Computed values

* hydroxyl-terminated beta-Ga₂O₃ (010) surface carrying 5.8 OH/nm² at terminal sites and 5.8 OH/nm² at bridging sites, C atom (in CHO2; bonded to H and 2 O) of reacted HCOOH (split into CHO2 (on Ga) and H (on O)), coverage 0.73 per nm²: PBEsol ΔSCF on r2SCAN+rVV10 geometries (remark: its lab check passed, but had no case like this; other products may be lower; less sure, as electrons probably drifted into a level that the hole pulls down) EB(C 1s) (adsorbate-free surface E_vac = 0, calibrated to one experimental line) 293.54 eV
* Ru (ruthenium metal) [#194], pair of substitutional manganese atoms on the Ru sublattice, 96-site supercell, 4.25 Å apart, on lattice sites 4.27 Å apart, sharing 3 host neighbours, parallel moments: r2SCAN (remark: not checked against measurements; the functionals find different magnetic states; this functional magnetizes the host in some of these cells, perhaps spuriously) relative energy of the antiferromagnetically aligned configuration with respect to this one 0.158 eV
* (110)-oriented silicon in which every top surface atom carries one H atom, etch step (*Si)(*SiH)2Si• + NF3(g) → (*Si)(*SiH)2SiF + NF2(g) (the dangling bond taking F from NF3), 1.25 nm² cell: rev-vdW-DF2//r2SCAN+rVV10 (remark: not checked against measurements) adsorption energy E_ads before reaction (negative = exothermic) -0.13 eV, overall reaction energy (isolated reactants to isolated products) -3.02 eV, reaction energy from separated reactants to adsorbed products -3.14 eV, E_des of the gaseous product 0.12 eV
* O vacancy with added H and F near the interface of amorphous Al2O3 on β-Ga2O3(-201), 1.1 Å into the amorphous Al2O3 from interface 1: HSE06 (remark: one site in one model; shallow levels aren't counted; its depth differs with its charge) stable charge across the gap of β-Ga2O3 2 e